First-principles data

| Compound | Case | Theory | Remark | Smallest bonded Hf–O distance [Å] | Longest Hf–O bond [Å] | Surface–adsorbate Hf–O bond length [Å] |
|---|---|---|---|---|---|---|
| aminated m-HfO$_{2}$(001) surface with bridging NH$_{2}$ and bridging OH coverages of 3.8 and 3.8 nm⁻², respectively | surface Hf atom (bonded to 6 O, and to O of the adsorbate; 1.6 Å below the adsorbate-free surface's top heavy atom) beside reacted atomic O (turned into H2NO (with NH2 from the slab, on Hf)), coverage 0.95 per nm² | r2SCAN+rVV10 | the surface is metastable, as it has a lower form; other products may be lower | 2.03 | 2.24 | 2.15 |